formula & space group & functional & bulk modulus K [GPa] \\
\hline
Be2C & No. 225 & r2SCAN & 207 \\
AuFeF6 & No. 155 & r2SCAN+rVV10 & 50 \\
KNO3 phase II & - & r2SCAN+rVV10 & 23 \\
NiBaN & No. 62 & r2SCAN & 62 \\
ZrMnF8 & No. 65 & r2SCAN & 59 \\
MoFeSi2N4F2 & No. 8 & r2SCAN+rVV10 & 100 \\
ZrTiVMnGe2 & Pmc21 & r2SCAN & 124 \\
Ir3Fe2 & No. 166 & r2SCAN & 275 \\
Fe2BaGe2 & No. 139 & r2SCAN & 52 \\
YMnGa & P4/nmm & r2SCAN & 72 \\
Sn3Co2Te3 & No. 148 & r2SCAN & 80 \\
Mn2Ir3Al2 & I4/mmm & r2SCAN & 190 \\
Cr2SmSi2 & No. 139 & r2SCAN & 99 \\
FeIr3 & I-43m & r2SCAN & 300 \\
Sn2Nb2Zr3As & No. 123 & r2SCAN & 128 \\
NaAgSn2F10·2H2O & P1 & r2SCAN & 25 \\